Calculations on a surface Hf atom (bonded to 6 O, and to N of the adsorbate; 1.1 Å below the adsorbate-free surface's top heavy atom) beside intact adsorbed N2H4 on HfO₂(001) (monoclinic, hydroxylated, bridging OH at 7.6 nm⁻²) (coverage 0.95 per nm²) with HSE06 ΔSCF on r2SCAN+rVV10 geometries (remark: its lab check passed, but had no case like this; its calibration, in a metal, may not carry over; less sure for a transition metal in a compound) yield a Hf 4f7/2 binding energy (referenced to the vacuum level of the adsorbate-free surface, calibrated to one measured line) of 21.38 eV.